Within r2SCAN, In6AlBN2P6 (Imm2) is found to have a ΔH_mix relative to In3AlNP3 (Amm2) and In3BNP3 (Amm2) of 3.609 meV per atom.